DFT results

We ran RPBE//rev-vdW-DF2 on the splitting of surface-bound SiH2I2 into surface-bound SiH2I and one iodine adatom on the Si termination of C54-TiSi2(111) precovered with N(CH3)2 at an areal density of 3.7 nm⁻² (slab cell with a surface area of 1.36 nm²) (remark: the layer rearranges into a higher form than its reference, and a lower one may exist; the clean surface was searched harder than the layer; it binds differently on the clean surface) and found that its difference in gas-referenced transition-state energy between the covered and clean surfaces (covered − clean) is 1.21 eV. When the reaction OH* → H* + O* on Ir(211) precovered with 9.1 O per nm² (1.09 nm² cell) is calculated with rev-vdW-DF2 (remark: this method missed its lab check on clean surfaces' barriers; the layer has a lower arrangement that the search missed; the layer rearranges into a higher form than its reference, and a lower one may exist; the search may have missed a lower arrangement of the layer), the difference in gas-referenced transition-state energy between the covered and clean surfaces (covered − clean) is 1.18 eV. When the reaction MoCp(CO)2(NO)* → MoCp(CO)(NO)* + CO* on Mo(321) precovered with 10.8 NH per nm² (slab cell with a surface area of 1.67 nm²) is calculated with r2SCAN+rVV10//rev-vdW-DF2 (remark: the same calculation in rev-vdW-DF2 missed its lab check on clean surfaces' barriers; the saddle has no imaginary mode on a rigid slab; an earlier saddle may be higher; it binds differently on the clean surface; the top lies below the separated reactants or products), the difference in gas-referenced transition-state energy between the covered and clean surfaces (covered − clean) is 4.10 eV. When the reaction SiH4* + Cl* -> SiH3* + HCl* on silicon-terminated TaSi2(10-12) precovered with 9.2 Cl/nm² (slab cell with a surface area of 1.53 nm²) is calculated with rev-vdW-DF2 (remark: this method missed its lab check on clean surfaces' barriers; the layer has a lower arrangement that the search missed; the barrier may be too high, as the path starts above the reactants' lowest state; the surface itself rearranges; the layer rearranges into a higher form than its reference, and a lower one may exist; may include a further rebuilding of the surface; the layer is metastable; only an estimate, as no saddle converged; it binds differently on the clean surface; the clean surface's value is doubtful), the difference in gas-referenced transition-state energy between the covered and clean surfaces (covered − clean) is 3.68 eV. We ran RPBE//rev-vdW-DF2 on the reaction Al(CH3)3* → Al(CH3)2* + CH3* on Rh(111) precovered with 1.3 hfac per nm² (1.57 nm² cell, hfac: hexafluoroacetylacetonate) (remark: the clean surface's cell may differ in width) and found that its difference in gas-referenced transition-state energy between the covered and clean surfaces (covered − clean) is 0.15 eV. We ran optB88-vdW//rev-vdW-DF2 on Cl loss from TaCl5* to give TaCl4* and Cl* on the Al-terminated (110) facet of Al3Ta already carrying 4.3 I adatoms per nm² (slab cell with a surface area of 1.4 nm²) (remark: the same calculation in rev-vdW-DF2 missed its lab check on clean surfaces' barriers; it binds differently on the clean surface) and found that its difference in gas-referenced transition-state energy between the covered and clean surfaces (covered − clean) is 1.67 eV. We ran RPBE//rev-vdW-DF2 on the reaction AlH3(N(CH3)3)* → AlH2(N(CH3)3)* + H* on Al/Ni-terminated NiAl(110) precovered with 3.0 Me-amd per nm² (1.64 nm² cell, Me-amd: N,N'-dimethylacetamidinate) (remark: getting through the layer probably has a higher barrier; it binds differently on the clean surface; the clean surface's cell may differ in width) and found that its difference in gas-referenced transition-state energy between the covered and clean surfaces (covered − clean) is 3.44 eV. We ran rev-vdW-DF2 on the reaction AlH(CH3)2* → AlH(CH3)* + CH3* on Al/Rh-terminated RhAl(110) precovered with 3.0 CH2CHCH2 per nm² (1.01 nm² cell) (remark: this method missed its lab check on clean surfaces' barriers; the saddle has no imaginary mode on a rigid slab; the clean surface's value is doubtful) and found that its difference in gas-referenced transition-state energy between the covered and clean surfaces (covered − clean) is 0.77 eV. We ran r2SCAN+rVV10//rev-vdW-DF2 on the reaction SiH3Cl* → SiH3* + Cl* on Ru/Si-terminated CsCl-type RuSi(110) precovered with 14.4 Si per nm² (0.97 nm² cell) (remark: the same calculation in rev-vdW-DF2 missed its lab check on clean surfaces' barriers; it binds differently on the clean surface) and found that its difference in gas-referenced transition-state energy between the covered and clean surfaces (covered − clean) is 1.66 eV. We ran RPBE//rev-vdW-DF2 on the reaction Mo((CH3)3CN)2(N(CH3)2)2* → Mo((CH3)3CN)2(N(CH3)2)* + N(CH3)2* on Si-terminated tetragonal MoSi2(112) precovered with 4.8 Cl per nm² (slab cell with a surface area of 1.65 nm²) (remark: the surface itself rearranges; the layer rearranges into a higher form than its reference, and a lower one may exist; the clean surface was searched harder than the layer; it binds differently on the clean surface) and found that its difference in gas-referenced transition-state energy between the covered and clean surfaces (covered − clean) is 4.04 eV. We ran rev-vdW-DF2 on the decomposition of adsorbed Al(CH3)2Cl to adsorbed Al(CH3)Cl and CH3 over Al/Sc-terminated Al3Sc(111) with 10.3 preadsorbed scandium atoms per square nanometer (slab cell with a surface area of 1.16 nm²) (remark: this method missed its lab check on clean surfaces' barriers; the barrier may be too high, as the path starts above the reactants' lowest state; the clean surface's value is doubtful) and found that its difference in gas-referenced transition-state energy between the covered and clean surfaces (covered − clean) is -1.32 eV. When the SiH2Cl2* → SiHCl2* + H* step on CoSi2(111) with Si termination and 4.0 Cp per nm² preadsorbed (slab cell with a surface area of 1.49 nm²) is calculated with rev-vdW-DF2 (remark: this method missed its lab check on clean surfaces' barriers; the layer has a lower arrangement that the search missed; the layer rearranges into a higher form than its reference, and a lower one may exist; the clean surface's cell may differ in width; the clean surface's value is doubtful), the difference in gas-referenced transition-state energy between the covered and clean surfaces (covered − clean) is 0.76 eV. When the reaction Ni(dmap)2* → Ni(CH3N(CH3)CH2C(CH3)O)(dmap)* + H* on Ni/Si-terminated NiSi(111) precovered with 1.3 dmap per nm² (1.54 nm² cell, dmap: 1-dimethylamino-2-propoxide) is calculated with r2SCAN+rVV10//rev-vdW-DF2 (remark: the same calculation in rev-vdW-DF2 missed its lab check on clean surfaces' barriers; the barrier may be far too high, as the path may not begin at the reactant's lowest pose; the clean surface was searched harder than the layer), the difference in gas-referenced transition-state energy between the covered and clean surfaces (covered − clean) is 0.82 eV. When the reaction Si2H6* + Br* → SiH3SiH2* + HBr* on Si-terminated tetragonal WSi2(112) precovered with 6.4 Br per nm² (1.24 nm² cell) is calculated with r2SCAN+rVV10//rev-vdW-DF2 (remark: the same calculation in rev-vdW-DF2 missed its lab check on clean surfaces' barriers; the layer has a lower arrangement that the search missed; the surface itself rearranges; the layer rearranges into a higher form than its reference, and a lower one may exist), the difference in gas-referenced transition-state energy between the covered and clean surfaces (covered − clean) is 1.57 eV. When the reaction Ru(tmm)(CO)3* → Ru(tmm)(CO)2* + CO* on Al-terminated RuAl(100) precovered with 14.9 Al per nm² (1.61 nm² cell, tmm: trimethylenemethane) is calculated with r2SCAN+rVV10//rev-vdW-DF2 (remark: the same calculation in rev-vdW-DF2 missed its lab check on clean surfaces' barriers; the saddle has no imaginary mode on a rigid slab; the surface itself rearranges; the layer is metastable; it binds differently on the clean surface), the difference in gas-referenced transition-state energy between the covered and clean surfaces (covered − clean) is -1.54 eV. When the surface reaction HCOOH* → CHOH* + O* over Ru(10-15) at a Me-amd coverage of 2.4 per nm² (1.69 nm² cell, Me-amd: N,N'-dimethylacetamidinate) is calculated with rev-vdW-DF2 (remark: this method missed its lab check on clean surfaces' barriers; the clean surface was searched harder than the layer; the clean surface's cell may differ in width), the difference in gas-referenced transition-state energy between the covered and clean surfaces (covered − clean) is 0.37 eV. When the reaction Cu(P(CH3)3)(acac)* → Cu(acac)* + P(CH3)3* on Al-terminated θ-CuAl2(001) precovered with 1.6 acac per nm² (1.83 nm² cell, acac: acetylacetonate) is calculated with rev-vdW-DF2 (remark: this method missed its lab check on clean surfaces' barriers; the saddle has no imaginary mode on a rigid slab; the surface itself rearranges; the clean surface's value is doubtful), the difference in gas-referenced transition-state energy between the covered and clean surfaces (covered − clean) is 0.08 eV. We ran rev-vdW-DF2 on the reaction SiH3CH3* → SiH2CH3* + H* on Si-terminated IrSi(011) (axes b < a < c) precovered with 8.9 CH3 per nm² (slab cell with a surface area of 1.57 nm²) (remark: this method missed its lab check on clean surfaces' barriers; the layer has a lower arrangement that the search missed; counts from the reactant's rearranged layer; the top may be too high, as its layer is in a higher form than the reactant's; the clean surface's value is doubtful) and found that its difference in gas-referenced transition-state energy between the covered and clean surfaces (covered − clean) is 2.15 eV. When O loss from MoO2Br2* to give MoOBr2* and O* on the Si-terminated (110) facet of Mo3Si already carrying 17.7 Mo adatoms per nm² (slab cell with a surface area of 1.35 nm²) is calculated with optB88-vdW//rev-vdW-DF2 (remark: the same calculation in rev-vdW-DF2 missed its lab check on clean surfaces' barriers; the barrier may be too high, as the path starts above the reactants' lowest state; the clean surface's value is doubtful), the difference in gas-referenced transition-state energy between the covered and clean surfaces (covered − clean) is -4.43 eV. We ran r2SCAN+rVV10//rev-vdW-DF2 on the reaction AlCl3* → AlCl2* + Cl* on Al-terminated γ-TiAl(110) precovered with 4.4 N(CH3)2 per nm² (slab cell with a surface area of 1.37 nm²) (remark: the same calculation in rev-vdW-DF2 missed its lab check on clean surfaces' barriers; the saddle has no imaginary mode on a rigid slab; the layer rearranges into a higher form than its reference, and a lower one may exist; the slab's lower magnetic state isn't used; it binds differently on the clean surface) and found that its difference in gas-referenced transition-state energy between the covered and clean surfaces (covered − clean) is 1.00 eV. We ran rev-vdW-DF2 on the Al(CH3)3* → Al(CH3)2* + CH3* step on a mixed Al/Co-terminated CoAl(110) slab carrying 6.6 co-adsorbed Cl per nm² (slab cell with a surface area of 0.91 nm²) (remark: this method missed its lab check on clean surfaces' barriers; the saddle has no imaginary mode on a rigid slab; the layer rearranges into a higher form than its reference, and a lower one may exist; it binds differently on the clean surface; DFT didn't follow the whole path; the clean surface's value is doubtful) and found that its difference in gas-referenced transition-state energy between the covered and clean surfaces (covered − clean) is 1.06 eV. When the reaction SiCl4* → SiCl3* + Cl* on Co/Si-terminated CoSi(100) precovered with 3.4 CH2CHCH2 per nm² (1.17 nm² cell) is calculated with RPBE//rev-vdW-DF2 (remark: the layer rearranges into a higher form than its reference, and a lower one may exist; it binds differently on the clean surface), the difference in gas-referenced transition-state energy between the covered and clean surfaces (covered − clean) is 1.24 eV. When the decomposition of surface-bound SiH2Cl2 to surface-bound SiH2Cl and Cl on Si-terminated NbSi2(10-12) bearing an Cl precoverage of 9.1 per nm² (slab cell with a surface area of 1.53 nm²) is calculated with r2SCAN+rVV10//rev-vdW-DF2 (remark: the same calculation in rev-vdW-DF2 missed its lab check on clean surfaces' barriers; the layer has a lower arrangement that the search missed; the surface itself rearranges; counts from the reactant's rearranged layer; the top may be too high, as its layer is in a higher form than the reactant's; the search may have missed a lower arrangement of the layer; may include a further rebuilding of the surface; only an estimate, as no saddle converged; it binds differently on the clean surface), the difference in gas-referenced transition-state energy between the covered and clean surfaces (covered − clean) is 2.35 eV. We ran RPBE//rev-vdW-DF2 on the reaction Ni(Me-amd)* → Ni* + Me-amd* on Si-terminated NiSi2(111) precovered with 15.6 Ni per nm² (1.15 nm² cell, Me-amd: N,N'-dimethylacetamidinate) (remark: the saddle has no imaginary mode on a rigid slab; the clean surface was searched harder than the layer) and found that its difference in gas-referenced transition-state energy between the covered and clean surfaces (covered − clean) is 0.52 eV.